{"compound": "Σ5 (310)[001] symmetric tilt coincidence-site-lattice boundary in CsCl-type NiAl with Co occupying the Ni site", "system": "solute replacing Ni at 1.2 Å from the GB plane, coverage of 1 atom per 0.78 nm²", "method": "DFT (r2SCAN)", "remark": "not checked against measurements", "bulk-to-segregation-site energy difference for the solute, substitutional in bulk NiAl as reference (negative = exothermic segregation) [eV]": 0.16}
{"compound": "rutile-type TiO2 with 1 Lu and 1 Ta substituted on the Ti sublattice per 8-formula-unit cell", "system": "stress-free Cm structure, most stable atomic arrangement found, ideal rutile cell setting (a ≤ b)", "method": "DFT (PBEsol)", "remark": "not checked against measurements; the cell is polar, so this may be a frozen ferroelectric's response; its symmetry isn't settled; undoped rutile TiO2 comes out much too soft; includes local shifts around the defects", "ionic polarisation using formal charges [μC/cm²]": 3.6}
{"compound": "the aqueous conversion of [Ag(C2H8N2)(H2O)2]⁺ (tetrahedral, singlet, ligand bound by 2 amine N) to [Ag(C2H8N2)(H2O)]⁺ (T-shaped, singlet, ligand bound by 2 amine N)", "system": "balanced by liquid water; ligand, in any protonation state: ethylenediamine", "method": "ωB97M-V/SMD//B3LYP-D4 with 12 explicit outer waters and a learned potential's vibrations", "remark": "not checked against measurements; unsure by about 10 kJ/mol", "ΔG⦵ at 25 °C [kJ/mol]": 0.0}
{"compound": "gaseous BH2(NHtBu)", "system": "name: (tert-butylamino)borane", "method": "B2GP-PLYP-D3(BJ)//ωB97X-D3(BJ)", "remark": "not checked against measurements", "ionization energy (adiabatic) [eV]": 9.29}
{"compound": "gaseous Bi(iPr)3", "method": "PBE0-D3(BJ)", "Bi-C bond distance, center to ligand [Å]": 2.286, "IAO partial charge of the central Bi atom [e]": 0.60, "QTAIM atomic charge q(Bi) at the central atom [e]": 0.85}
{"compound": "InGaZnO4 (amorphous, quench rate = 270 K/ps)", "system": "Ga atom (bonded to 4 O; 3.13 Å from the defect) at interstitial H (charge -1; as H on metal; nearest metals In at 1.9 Å, In at 1.9 Å, Zn at 2.9 Å, Ga at 3.1 Å and Zn at 3.7 Å)", "method": "HSE06 on r²SCAN geometries", "remark": "such values missed their lab check; a learned potential made the glass; usually not the lowest form at this charge", "⁷¹Ga QCC (C_Q) [MHz]": -22.5}
{"compound": "gaseous Hf(EtCp)(NMe2)", "system": "name: (dimethylamido)(ethylcyclopentadienyl)hafnium", "method": "ωB97X-D3(BJ)", "Hirshfeld charge on Hf [e]": 0.33, "Hirshfeld fragment charge q(EtCp) [e]": -0.11, "net Hirshfeld charge on the dimethylamide ligand [e]": -0.21}
{"compound": "amorphous In-Zn oxide (In:Zn = 1:3)", "system": "O atom (bonded to 1 In and 3 Zn; 3.27 Å from the defect) at interstitial H (charge +1; as a hydroxyl; nearest metals Zn at 2.5 Å, Zn at 2.5 Å, Zn at 2.5 Å, Zn at 2.6 Å and Zn at 2.7 Å)", "method": "DFT (r2SCAN)", "remark": "such values missed their lab check; a learned potential made the glass", "electric quadrupole coupling constant C_Q of the O-17 nucleus [MHz]": -2.31, "quadrupolar asymmetry": 0.40}
{"compound": "Si2H6* + Cl* → SiH3SiH2* + HCl* on the Si-terminated (10-11) surface of hexagonal MoSi2", "method": "harmonic transition-state theory on RPBE//rev-vdW-DF2", "remark": "a bond is so stretched that an adsorbate may be little more than its pieces", "log₁₀(k_−1/s⁻¹), reverse step, per site with θ = 1 for each reacting adsorbate, T = 300 °C": 3.3}
{"compound": "bare monoclinic ZrO2(-111)", "system": "reaction Zr* + TaCl5(g) → [1 Ta in Zr's place, with 1 Cl adsorbed]* + ZrCl4(g) at a top Zr atom (originally bonded to 6 O), 1.33 nm² cell", "method": "r²SCAN+rVV10", "remark": "not checked against measurements", "ΔE_conv [eV]": -1.33}
{"compound": "H2O on a fluorinated β-Ga2O3(010) slab with 2.9 terminal and 8.7 bridging F per square nanometre", "system": "coverage 0.73 × 10¹⁴ cm⁻², molecular state", "method": "r²SCAN+rVV10", "remark": "the surface is metastable, as it has a lower form", "slab deformation energy [eV]": 0.41, "molecular deformation energy on adsorption [eV]": 0.06, "interaction energy of adsorbate and substrate frozen in their adsorbed geometries [eV]": -2.19, "E_ads,nl (nonlocal dispersion part of the adsorption energy) [eV]": -0.12, "change in vibrational zero-point energy (ZPE) due to adsorption [eV]": 0.13, "highest-frequency harmonic mode of the adsorbate [cm^-1]": 3787}
{"compound": "surface reaction SiHCl2_ads → SiCl2_ads + H_ads on CoSi2(110), Co/Si termination", "method": "r²SCAN+rVV10//rev-vdW-DF2", "remark": "the same calculation in rev-vdW-DF2 missed its lab check", "forward activation barrier from the adsorbed reactant [eV]": 0.03}
{"compound": "magnesium-doped ZrO2, monoclinic P21/c polymorph, 3.12% cation-site substitution, 1.56% of O sites vacant as compensation", "system": "no applied stress, one SQS realization with cell contents Zr31MgO63", "method": "r²SCAN+rVV10", "remark": "not checked against measurements", "energy referenced to the polar Pca21 structure [meV per formula unit]": -33.8}
{"compound": "wurtzite Al0.67Sc0.33N with 2.08% La on the cation sublattice", "system": "no applied stress, one SQS realization with cell contents Al31Sc16LaN48, uniformly poled (one domain)", "method": "r²SCAN+rVV10", "remark": "not checked against measurements", "e33 piezoelectric coefficient [C/m2]": 2.54, "e31 piezoelectric coefficient [C/m2]": -0.70, "e15 piezoelectric coefficient [C/m2]": -0.31, "effective e31 of a clamped film [C/m2]": -2.29}
{"compound": "Ta vacancy on the Si/Ta-terminated (101) surface of CuAl2-type Ta2Si", "system": "most stable bulk-truncated termination", "method": "RPBE + transition-state theory with r²SCAN vibrations", "remark": "the same calculation in r2SCAN missed its lab check on pure metals' adatoms; a lower path may exist; uses lower magnetic states in which it wasn't relaxed; this ideal face wouldn't be stable in equilibrium", "log10 of the surface-defect hopping diffusivity in cm²/s at 300 °C, transverse to [-1-11]": -29.3}
{"compound": "cubic boron arsenide", "system": "zirconium atom occupying a boron lattice site (ZrB), net charge +1, off-centre Zr in the optimised geometry", "method": "PBEsol (partly with r²SCAN force constants) + T-matrix", "remark": "not checked against measurements; from a small supercell, whose images affect the defect strongly", "ν_res for phonon scattering [THz]": 3.1}